First-principles data

## Mg2SiO4 in P1
DFT-r2SCAN results
mass per unit volume: 2.64 g/cm3
energy relative to the most stable decomposition products: 249 meV per atom
cohesive energy: 5.61 eV/atom
measured: Mg2SiO4 (forsterite, Pnma): density 3.22 g/cm³ (specific gravity)